Relaxed structures from a DFT study of interstitial O near the interface of orthorhombic Hf0.5Zr0.5O2(100) on amorphous SiO2

They can include metastable forms and reference structures, such as a clean host or a free molecule. Learned potentials proposed many of the starting structures, and made any amorphous part.

A periodic cell (Hf25O175Si37Zr25, charge +1, net moment 1 μB), relaxed in r2SCAN:
262
Lattice="11.3069 0 0 0.0483 11.343 0 0 0 25.8547" pbc="T T T"
O 11.172 10.273 0.042
O 2.857 6.01 0.147
O 6.721 1.056 0.151
O 9.298 1.848 0.246
O 4.927 7.657 0.22
O 0.33 6.766 0.303
O 7.253 8.832 0.255
O 4.871 4.103 0.394
O 2.438 10.921 0.371
Zr 2.427 1.837 0.942
Zr 9.112 4.096 0.924
Hf 1.086 4.965 0.938
Hf 3.547 9.299 1.057
Zr 11.293 8.594 1.173
Hf 5.912 2.765 1.345
Zr 4.638 5.837 1.266
Zr 6.835 10.689 1.268
Hf 10.461 0.605 1.431
Hf 8.228 7.386 1.389
O 8.799 10.726 1.74
O 4.257 1.579 1.773
O 10.916 3.66 1.814
O 6.589 6.186 1.844
O 1.857 8.432 1.879
O 7.695 3.306 2.415
O 2.033 3.403 2.439
O 5.333 10.076 2.412
O 0.944 1.077 2.461
O 9.918 7.913 2.548
O 3.221 5.576 2.65
O 8.9 5.594 2.572
O 6.492 1.014 2.74
O 4.165 7.913 2.653
O 11.042 10.225 2.685
O 0.709 6.105 2.922
O 5.3 4.006 3.002
O 7.495 8.654 2.969
O 3.02 10.707 3.019
O 9.79 1.609 3.106
Zr 4.606 0.497 3.611
Zr 0.274 2.841 3.606
Zr 7.066 5.102 3.629
Zr 2.431 7.319 3.607
Zr 9.277 9.686 3.71
Hf 7.956 1.806 4.009
Hf 3.441 4.068 4.003
Hf 10.314 6.29 3.995
Hf 5.658 8.582 3.953
Hf 1.265 10.876 3.973
O 3.502 1.975 4.45
O 10.344 4.23 4.508
O 5.831 6.519 4.459
O 1.255 8.785 4.494
O 8.103 11.091 4.521
O 0.52 1.275 5.036
O 9.589 8.084 5.049
O 5.08 10.331 5.04
O 7.31 3.549 5.056
O 2.77 5.803 5.112
O 1.69 3.547 5.225
O 8.482 5.822 5.209
O 6.201 1.287 5.332
O 3.954 8.074 5.257
O 10.727 10.377 5.278
O 4.698 4.238 5.711
O 0.197 6.515 5.705
O 6.977 8.802 5.674
O 2.488 11.07 5.712
O 9.18 2.006 5.759
Zr 2.331 1.793 6.277
Zr 9.125 4.077 6.282
Zr 4.607 6.334 6.262
Zr 0.091 8.626 6.259
Zr 6.882 10.882 6.279
Hf 10.385 0.63 6.607
Hf 1.38 5.127 6.63
Hf 8.155 7.419 6.572
Hf 3.675 9.674 6.603
Hf 5.882 2.87 6.652
O 6.463 6.226 7.101
O 1.942 8.554 7.128
O 4.168 1.721 7.175
O 10.962 3.975 7.164
O 8.708 10.823 7.168
O 0.846 1.131 7.61
O 9.921 7.955 7.642
O 7.652 3.428 7.726
O 3.163 5.649 7.678
O 5.439 10.222 7.682
O 8.821 5.689 7.844
O 2.003 3.4 7.92
O 4.303 7.967 7.851
O 11.066 10.22 7.857
O 6.545 1.162 7.985
O 0.774 6.277 8.336
O 7.555 8.551 8.317
O 9.78 1.76 8.436
O 5.276 3.974 8.409
O 3.086 10.813 8.359
Zr 2.51 7.429 8.847
Zr 0.184 2.908 8.946
Zr 6.992 5.209 8.899
Zr 9.248 9.744 8.895
Zr 4.768 0.623 8.961
Hf 1.245 10.879 9.142
Hf 10.239 6.443 9.186
Hf 5.753 8.682 9.248
Hf 3.451 4.071 9.282
Hf 7.946 1.931 9.356
O 5.735 6.597 9.672
O 1.315 8.829 9.713
O 3.54 2.009 9.86
O 10.362 4.394 9.863
O 8.262 11.27 9.927
O 0.631 1.248 10.136
O 2.763 5.831 10.248
O 9.657 8.174 10.238
O 5.09 10.397 10.316
O 7.316 3.697 10.436
O 8.454 5.987 10.415
O 10.769 10.402 10.42
O 3.921 8.146 10.492
O 6.182 1.424 10.647
O 1.637 3.576 10.609
O 7.066 8.971 10.902
O 0.122 6.641 11.02
O 4.647 4.274 11.065
O 2.416 10.989 11.089
O 9.207 2.214 11.168
Zr 4.521 6.353 11.44
Zr 2.284 1.686 11.459
Zr 9.052 4.29 11.531
Zr 0.232 8.722 11.505
Hf 10.152 0.484 11.707
Zr 6.863 10.979 11.667
Hf 1.273 5.293 11.842
Hf 8.297 7.595 11.817
Hf 3.6 9.55 11.954
O 6.438 6.438 12.145
Hf 5.888 3.029 12.171
O 1.953 8.555 12.417
O 10.919 4.027 12.543
O 8.589 11.097 12.548
O 0.439 1.537 12.631
O 3.841 1.424 12.752
O 3.006 5.965 12.826
O 9.928 8.277 12.879
O 8.824 5.866 13.017
O 5.164 10.505 13.03
O 4.668 7.85 13.126
O 11.045 10.428 13.056
O 6.312 1.292 13.223
O 7.461 3.884 13.22
O 1.982 3.427 13.269
Si 0.39 2.931 13.428
Si 6.152 7.339 13.539
O 7.325 8.4 13.474
Si 4.904 0.639 13.74
O 4.669 3.679 13.688
O 0.799 6.013 13.748
O 2.954 10.606 13.948
Si 10.28 9.377 14.037
Si 7.821 5.219 14.153
Si 2.27 6.262 14.309
Si 3.246 3.673 14.409
O 6.528 6.146 14.609
O 11.155 2.668 14.87
O 0.217 8.765 14.893
O 9.119 9.651 15.124
O 2.89 5.046 15.184
O 2.523 7.586 15.231
O 2.582 10.281 15.158
O 4.78 0.771 15.364
O 2.91 2.47 15.446
O 8.664 4.992 15.51
Si 1.642 8.873 15.567
O 0.303 0.243 16.085
Si 11.105 1.783 16.217
Si 4.122 1.904 16.36
O 9.424 7.384 16.434
O 9.533 1.688 16.554
O 5.094 3.198 16.568
Si 9.017 8.954 16.606
Si 9.377 5.79 16.743
O 10.798 5.056 17.037
O 1.417 9.385 17.082
O 0.601 2.674 17.299
O 7.555 9.106 17.331
Si 0.252 10.519 17.335
O 7.519 3.061 17.414
O 10.136 9.752 17.481
O 3.654 1.439 17.849
Si 6.058 3.579 17.811
Si 8.769 2.188 17.884
Si 11.129 3.854 18.1
O 8.635 5.591 18.148
O 6.098 5.152 18.202
O 0.398 0.131 18.619
O 8.292 0.878 18.67
O 9.801 3.127 18.715
Si 6.94 8.902 18.849
Si 7.335 5.823 19.047
O 5.558 2.714 19.079
O 5.337 9.02 19.162
Si 4.214 1.858 19.343
O 0.732 4.38 19.294
O 7.268 7.399 19.296
O 1.276 6.944 19.693
O 7.646 9.973 19.821
Si 8.366 0.023 20.029
O 0.576 9.429 20.035
O 4.62 0.522 20.127
Si 0.146 10.964 20.13
O 3.271 2.696 20.38
Si 1.178 5.471 20.365
O 7.487 5.089 20.47
O 3.047 8.757 20.51
O 9.908 11.05 20.488
Si 1.512 8.27 20.596
Si 4.653 8.801 20.639
O 2.64 5.145 20.938
O 0.894 0.506 21.186
O 7.744 0.931 21.178
O 5.08 4.388 21.19
Si 3.568 3.936 21.424
O 5.183 7.451 21.36
O 0.174 5.531 21.638
Si 4.632 0.17 21.716
Si 6.571 4.639 21.723
O 5.086 9.958 21.695
O 0.967 7.981 22.097
O 7.181 3.279 22.316
O 3.193 0.371 22.355
Si 7.133 1.681 22.434
Si 1.644 0.672 22.589
O 5.625 1.117 22.573
Si 0.412 6.627 22.817
O 6.478 5.782 22.867
Si 5.448 7.034 22.904
O 3.382 3.683 23.022
O 1.39 2.156 23.176
O 4.067 6.697 23.656
O 10.36 6.742 23.672
O 6.159 8.237 23.747
O 1.181 10.928 23.684
O 8.031 1.359 23.751
O 1.591 6.232 23.835
Si 2.525 2.863 24.131
Si 2.797 6.956 24.657
O 3.321 1.735 24.957
O 2.629 8.483 25.166
Si 7.915 1.88 25.255
Si 10.177 6.428 25.263
Si 5.87 8.684 25.253
Si 1.124 11.101 25.27
O 1.885 3.588 25.489
O 10.682 4.78 25.514
O 7.435 3.387 25.621
O 5.199 10.108 25.64
O 0.589 1.231 25.793
O 8.633 5.882 25.814
O 9.675 7.978 25.85

A periodic cell (Hf25O175Si37Zr25, charge +1, net moment 1 μB), relaxed in r2SCAN:
262
Lattice="11.3069 0 0 0.0483 11.343 0 0 0 25.8547" pbc="T T T"
O 9.68 7.995 -0.002
O 11.176 10.263 0.03
O 2.825 5.99 0.058
O 6.735 1.075 0.165
O 4.716 7.77 0.223
O 9.304 1.889 0.285
O 0.335 6.764 0.287
O 7.163 8.811 0.268
O 2.442 10.853 0.33
O 4.86 4.165 0.418
Zr 9.097 4.125 0.949
Zr 2.428 1.847 0.969
Hf 1.057 4.954 0.966
Zr 11.317 8.591 1.181
Zr 4.613 5.922 1.252
Zr 6.864 10.719 1.284
Hf 10.476 0.612 1.433
Hf 5.899 2.807 1.358
Hf 8.222 7.41 1.39
Hf 3.641 9.527 1.355
O 1.949 8.431 1.744
O 8.814 10.731 1.716
O 4.263 1.581 1.792
O 10.906 3.686 1.839
O 6.554 6.233 1.829
O 7.691 3.33 2.428
O 2.02 3.418 2.45
O 0.959 1.083 2.472
O 9.924 7.93 2.547
O 5.37 10.121 2.48
O 3.199 5.597 2.604
O 8.872 5.628 2.575
O 6.508 1.047 2.744
O 4.185 7.945 2.733
O 11.057 10.233 2.675
O 0.701 6.15 2.905
O 5.295 4.009 3.024
O 7.506 8.676 2.974
O 3.041 10.72 3.016
O 9.8 1.609 3.11
Zr 0.267 2.857 3.638
Zr 2.427 7.321 3.63
Zr 4.676 0.567 3.692
Zr 7.056 5.118 3.652
Zr 9.289 9.698 3.726
Hf 7.975 1.826 4.029
Hf 3.436 4.09 4.007
Hf 10.302 6.311 4.012
Hf 5.695 8.586 4.021
Hf 1.25 10.905 4.003
O 3.494 2 4.449
O 1.261 8.803 4.448
O 10.34 4.248 4.507
O 5.846 6.532 4.478
O 8.098 11.104 4.518
O 0.511 1.295 5.051
O 7.306 3.566 5.063
O 2.769 5.819 5.091
O 9.586 8.099 5.053
O 5.074 10.35 5.054
O 1.689 3.563 5.235
O 8.487 5.833 5.218
O 6.179 1.303 5.321
O 3.968 8.079 5.292
O 10.743 10.393 5.265
O 4.686 4.251 5.712
O 0.208 6.53 5.692
O 6.99 8.822 5.691
O 2.487 11.086 5.701
O 9.176 2.015 5.765
Zr 2.319 1.813 6.312
Zr 9.116 4.088 6.315
Zr 4.585 6.343 6.308
Zr 0.097 8.634 6.276
Zr 6.869 10.902 6.315
Hf 10.382 0.641 6.64
Hf 8.142 7.42 6.604
Hf 3.664 9.683 6.627
Hf 5.861 2.892 6.676
Hf 1.366 5.136 6.665
O 6.447 6.234 7.108
O 1.94 8.543 7.11
O 4.16 1.731 7.166
O 10.956 3.977 7.171
O 8.703 10.834 7.176
O 0.843 1.136 7.628
O 9.919 7.954 7.641
O 7.636 3.432 7.729
O 3.144 5.66 7.683
O 5.43 10.221 7.663
O 8.793 5.691 7.848
O 11.073 10.22 7.822
O 1.993 3.401 7.941
O 4.287 7.976 7.874
O 6.544 1.157 7.99
O 0.753 6.266 8.343
O 7.54 8.556 8.325
O 9.77 1.757 8.442
O 5.245 3.964 8.414
O 3.077 10.816 8.354
Zr 6.958 5.215 8.933
Zr 2.516 7.433 8.895
Zr 9.256 9.723 8.878
Zr 4.75 0.638 8.99
Zr 0.186 2.888 8.99
Hf 10.22 6.41 9.202
Hf 1.251 10.852 9.178
Hf 5.721 8.69 9.287
Hf 7.926 1.944 9.377
Hf 3.435 4.029 9.359
O 5.7 6.59 9.683
O 1.244 8.792 9.658
O 10.299 4.352 9.842
O 3.532 1.987 9.917
O 8.342 11.291 10.001
O 0.624 1.217 10.165
O 9.61 8.155 10.239
O 2.731 5.826 10.264
O 5.164 10.435 10.252
O 10.736 10.369 10.339
O 7.287 3.696 10.423
O 8.411 5.982 10.422
O 3.902 8.183 10.539
O 6.178 1.426 10.658
O 1.605 3.553 10.652
O 7.033 8.947 10.928
O 11.327 6.565 11.014
O 4.636 4.279 11.079
O 2.396 10.883 11.095
O 9.158 2.212 11.188
Zr 9.002 4.291 11.538
Zr 4.475 6.392 11.463
Zr 0.14 8.674 11.456
Hf 9.898 0.366 11.615
Zr 2.208 1.591 11.566
Zr 6.732 10.944 11.689
Hf 1.259 5.3 11.864
Hf 8.257 7.583 11.859
Hf 5.823 3.001 12.204
O 6.399 6.428 12.166
O 1.837 8.262 12.295
Hf 3.398 9.495 12.278
O 10.861 4.041 12.543
O 8.463 10.991 12.594
O 3.886 1.393 12.749
O 0.178 1.599 12.66
O 3.013 5.872 12.858
O 9.91 8.206 12.908
O 10.948 10.375 12.899
O 8.774 5.838 13.022
O 5.138 10.491 13.075
O 7.414 3.86 13.225
O 4.632 7.813 13.168
O 1.309 0.898 13.34
O 6.325 1.276 13.259
O 1.91 3.429 13.302
Si 0.316 3.032 13.519
O 7.295 8.358 13.526
Si 6.115 7.304 13.577
O 4.615 3.638 13.713
Si 4.921 0.624 13.775
O 0.788 5.93 13.776
Si 10.34 9.342 14.017
O 2.735 9.969 14.119
Si 7.78 5.189 14.162
Si 2.261 6.219 14.336
Si 3.193 3.645 14.439
O 6.482 6.096 14.633
O 0.338 8.825 14.798
O 11.047 2.732 14.934
Si 1.911 9.041 15.14
O 9.225 9.649 15.148
O 2.849 5.002 15.235
O 2.565 7.554 15.153
O 4.742 0.75 15.389
O 2.865 2.442 15.475
O 8.656 4.984 15.5
O 0.329 0.287 16.03
Si 11.053 1.763 16.235
Si 4.095 1.899 16.371
O 9.523 7.359 16.401
O 9.492 1.607 16.615
O 5.055 3.212 16.554
Si 9.24 8.948 16.628
Si 9.401 5.778 16.714
O 1.846 9.605 16.673
O 10.791 4.997 17.015
Si 0.578 10.475 17.172
O 7.494 3.129 17.343
O 0.551 2.606 17.351
O 7.821 9.158 17.435
O 10.498 9.633 17.414
Si 6.034 3.638 17.769
O 3.666 1.451 17.874
Si 8.687 2.209 17.877
Si 11.089 3.818 18.102
O 8.648 5.621 18.122
O 6.098 5.216 18.155
O 0.921 11.238 18.558
O 8.048 0.984 18.697
O 9.739 3.127 18.718
Si 7.09 8.943 18.896
Si 7.346 5.85 19.014
O 5.549 2.806 19.068
O 5.468 9.089 19.16
Si 4.244 1.894 19.345
O 0.729 4.361 19.259
O 7.324 7.417 19.333
O 1.316 6.943 19.686
O 7.779 9.994 19.913
Si 8.438 0.095 19.982
Si 0.309 10.94 20.022
O 4.701 0.572 20.129
O 10.064 11.27 20.051
Si 1.144 5.461 20.324
O 0.517 9.374 20.286
O 3.291 2.698 20.403
O 7.467 5.075 20.422
O 3.087 8.783 20.433
Si 1.577 8.234 20.636
Si 4.701 8.838 20.587
O 2.554 5.101 21.005
O 0.958 0.499 21.152
O 5.05 4.448 21.223
O 7.992 0.913 21.279
O 5.196 7.48 21.328
Si 3.554 3.934 21.452
O 0.035 5.545 21.515
Si 4.686 0.193 21.706
Si 6.572 4.651 21.692
O 5.09 9.971 21.684
O 1.196 7.802 22.17
O 7.186 3.286 22.273
O 3.254 0.423 22.366
Si 7.228 1.689 22.431
Si 1.685 0.671 22.563
O 5.736 1.082 22.552
O 6.525 5.822 22.827
Si 0.4 6.497 22.771
Si 5.448 7.031 22.858
O 3.412 3.648 23.054
O 1.399 2.14 23.184
O 4.047 6.568 23.534
O 1.536 5.825 23.717
O 10.399 6.743 23.672
O 1.225 10.921 23.667
O 8.084 1.426 23.786
O 6.017 8.247 23.785
Si 2.525 2.843 24.151
Si 2.721 6.651 24.443
O 2.296 8.224 24.803
O 3.323 1.724 24.99
Si 7.925 1.917 25.287
Si 10.177 6.44 25.265
Si 5.755 8.725 25.291
Si 1.126 11.092 25.254
O 1.885 3.569 25.521
O 10.667 4.784 25.53
O 7.421 3.416 25.65
O 5.161 10.178 25.724
O 0.604 1.218 25.799
O 8.629 5.905 25.812

A periodic cell (Hf25O175Si37Zr25, charge +2), relaxed in r2SCAN:
262
Lattice="11.3069 0 0 0.0483 11.343 0 0 0 25.8547" pbc="T T T"
O 11.178 10.27 0.05
O 2.852 5.998 0.116
O 6.723 1.056 0.151
O 9.297 1.854 0.249
O 4.917 7.665 0.235
O 0.336 6.765 0.304
O 7.252 8.832 0.254
O 2.453 10.931 0.345
O 4.872 4.124 0.386
Zr 9.104 4.09 0.934
Zr 2.408 1.838 0.971
Hf 1.079 4.969 0.983
Hf 3.579 9.351 1.131
Zr 11.303 8.594 1.182
Hf 5.905 2.767 1.337
Zr 4.644 5.85 1.279
Zr 6.842 10.693 1.266
Hf 10.457 0.605 1.432
Hf 8.226 7.385 1.391
O 8.8 10.727 1.736
O 4.248 1.582 1.772
O 10.914 3.657 1.82
O 6.592 6.187 1.843
O 1.875 8.435 1.863
O 7.684 3.303 2.415
O 2.022 3.393 2.446
O 5.33 10.071 2.409
O 0.943 1.07 2.462
O 9.917 7.912 2.544
O 3.184 5.57 2.618
O 8.896 5.592 2.571
O 6.482 1.015 2.736
O 4.168 7.903 2.673
O 11.042 10.222 2.685
O 0.698 6.109 2.915
O 5.288 4.025 2.985
O 7.496 8.653 2.967
O 3.021 10.692 2.987
O 9.787 1.606 3.105
Zr 4.615 0.501 3.624
Zr 0.26 2.835 3.624
Zr 7.067 5.099 3.637
Zr 2.432 7.312 3.624
Zr 9.277 9.683 3.715
Hf 7.953 1.802 4.014
Hf 3.438 4.068 3.998
Hf 10.305 6.291 4.003
Hf 5.667 8.575 3.967
Hf 1.264 10.871 3.977
O 3.501 1.975 4.44
O 10.342 4.231 4.509
O 5.832 6.515 4.459
O 1.256 8.784 4.482
O 8.098 11.088 4.516
O 0.518 1.268 5.036
O 9.586 8.082 5.049
O 5.078 10.326 5.036
O 7.305 3.545 5.054
O 2.772 5.797 5.099
O 1.688 3.542 5.224
O 8.482 5.818 5.21
O 6.192 1.282 5.324
O 3.953 8.066 5.263
O 10.732 10.373 5.276
O 4.694 4.233 5.702
O 0.204 6.517 5.696
O 6.977 8.799 5.675
O 2.499 11.068 5.694
O 9.179 2.002 5.754
Zr 2.33 1.79 6.282
Zr 9.12 4.073 6.291
Zr 4.606 6.326 6.271
Zr 0.087 8.623 6.266
Zr 6.879 10.88 6.286
Hf 10.381 0.626 6.614
Hf 1.375 5.122 6.632
Hf 8.152 7.415 6.58
Hf 3.673 9.669 6.608
Hf 5.876 2.867 6.655
O 6.462 6.221 7.099
O 1.939 8.555 7.123
O 4.165 1.717 7.171
O 10.959 3.973 7.161
O 8.706 10.816 7.163
O 0.848 1.124 7.608
O 9.92 7.949 7.64
O 7.649 3.422 7.723
O 3.158 5.646 7.671
O 5.438 10.216 7.683
O 8.817 5.684 7.845
O 1.999 3.397 7.918
O 4.299 7.963 7.853
O 11.061 10.217 7.858
O 6.54 1.158 7.98
O 0.771 6.274 8.33
O 7.552 8.545 8.316
O 9.777 1.755 8.431
O 5.271 3.973 8.402
O 3.083 10.81 8.354
Zr 6.991 5.202 8.905
Zr 2.507 7.424 8.85
Zr 9.242 9.74 8.899
Zr 4.767 0.617 8.967
Zr 0.181 2.904 8.95
Hf 1.243 10.874 9.145
Hf 10.239 6.435 9.188
Hf 3.449 4.064 9.284
Hf 5.749 8.677 9.252
Hf 7.943 1.925 9.359
O 5.735 6.593 9.669
O 1.312 8.826 9.71
O 3.538 2.003 9.856
O 10.36 4.389 9.86
O 8.248 11.262 9.918
O 0.623 1.244 10.138
O 2.762 5.825 10.243
O 9.655 8.168 10.236
O 5.087 10.391 10.322
O 7.315 3.691 10.433
O 8.453 5.98 10.415
O 10.764 10.398 10.421
O 3.918 8.14 10.491
O 6.181 1.417 10.647
O 1.637 3.57 10.609
O 7.07 8.967 10.899
O 0.121 6.636 11.016
O 4.648 4.268 11.062
O 2.414 10.988 11.083
O 9.207 2.208 11.164
Zr 4.52 6.347 11.439
Zr 2.284 1.683 11.463
Zr 9.048 4.284 11.535
Zr 0.226 8.716 11.505
Hf 10.164 0.487 11.71
Zr 6.865 10.973 11.669
Hf 1.272 5.29 11.843
Hf 8.298 7.588 11.815
Hf 3.593 9.545 11.958
O 6.437 6.444 12.143
Hf 5.882 3.022 12.179
O 1.948 8.55 12.414
O 10.919 4.026 12.539
O 8.594 11.096 12.539
O 0.445 1.537 12.634
O 3.845 1.424 12.75
O 3.007 5.964 12.823
O 9.923 8.277 12.878
O 8.821 5.865 13.016
O 5.156 10.497 13.049
O 4.663 7.852 13.123
O 11.046 10.424 13.056
O 6.308 1.278 13.227
O 7.456 3.884 13.218
O 1.982 3.43 13.271
Si 0.39 2.934 13.431
Si 6.147 7.344 13.537
O 7.314 8.415 13.466
O 4.667 3.677 13.69
O 0.801 6.017 13.744
Si 4.896 0.636 13.752
O 2.965 10.609 13.923
Si 10.276 9.375 14.039
Si 7.819 5.219 14.155
Si 2.273 6.265 14.306
Si 3.244 3.676 14.415
O 6.53 6.155 14.607
O 11.144 2.669 14.866
O 0.218 8.764 14.89
O 9.117 9.652 15.124
O 2.567 10.293 15.126
O 2.892 5.053 15.184
O 2.532 7.596 15.218
O 4.768 0.769 15.372
O 2.908 2.474 15.45
O 8.659 4.992 15.511
Si 1.644 8.876 15.56
O 0.309 0.244 16.076
Si 11.105 1.784 16.213
Si 4.116 1.906 16.37
O 9.425 7.386 16.428
O 9.535 1.681 16.556
O 5.095 3.194 16.573
Si 9.022 8.956 16.608
Si 9.377 5.792 16.742
O 10.799 5.058 17.028
O 1.433 9.395 17.073
O 0.606 2.675 17.288
O 7.565 9.114 17.337
Si 0.262 10.523 17.331
O 7.519 3.055 17.425
O 10.151 9.75 17.476
Si 6.058 3.574 17.818
O 3.643 1.444 17.858
Si 8.775 2.186 17.888
Si 11.135 3.856 18.09
O 8.637 5.595 18.147
O 6.098 5.149 18.203
O 0.406 0.139 18.612
O 8.306 0.874 18.674
O 9.81 3.13 18.711
Si 6.953 8.91 18.855
Si 7.334 5.825 19.044
O 5.551 2.715 19.088
O 5.35 9.046 19.167
O 0.749 4.385 19.275
O 7.261 7.4 19.293
Si 4.204 1.864 19.351
O 1.284 6.957 19.677
O 7.677 9.965 19.831
Si 8.383 0.024 20.035
O 0.582 9.437 20.029
O 4.598 0.528 20.143
Si 0.16 10.974 20.125
Si 1.184 5.481 20.342
O 3.263 2.707 20.39
O 7.487 5.092 20.469
O 3.054 8.769 20.513
O 9.928 11.076 20.504
Si 1.52 8.279 20.585
Si 4.662 8.819 20.637
O 2.643 5.165 20.933
O 0.932 0.505 21.177
O 7.746 0.931 21.179
O 5.081 4.391 21.208
Si 3.563 3.952 21.422
O 5.195 7.465 21.354
O 0.168 5.537 21.61
Si 4.638 0.179 21.73
Si 6.577 4.643 21.724
O 5.091 9.967 21.706
O 0.971 7.983 22.088
O 7.193 3.287 22.321
O 3.211 0.377 22.405
Si 7.142 1.688 22.431
Si 1.654 0.662 22.591
O 5.633 1.131 22.58
Si 0.406 6.626 22.789
O 6.486 5.791 22.868
Si 5.462 7.044 22.892
O 3.355 3.711 23.023
O 1.392 2.137 23.205
O 4.07 6.711 23.638
O 10.362 6.734 23.663
O 1.176 10.916 23.681
O 8.039 1.363 23.752
O 1.585 6.221 23.808
O 6.154 8.243 23.755
Si 2.517 2.882 24.132
Si 2.793 6.938 24.62
O 3.358 1.79 24.979
Si 10.182 6.421 25.25
O 2.606 8.45 25.188
Si 7.915 1.883 25.252
Si 5.862 8.683 25.26
Si 1.121 11.1 25.264
O 1.87 3.593 25.501
O 10.689 4.78 25.527
O 7.43 3.387 25.627
O 5.19 10.109 25.653
O 0.594 1.231 25.792
O 8.642 5.878 25.812
O 9.686 7.97 25.848
